First-principles data

Q: What does hybrid DFT (HSE06) give for ScGa4N5 in Cmc21?
A: The calculated band gap is 3.67 eV.

Task: estimate the r2SCAN+rVV10 result for orthorhombic Bi$_{2}$Se$_{3}$ in Pnma (metal: Li).
Answer: reduction limit against Li 1.85 V and capacity for Li of the first step of reduction 61 mAh/g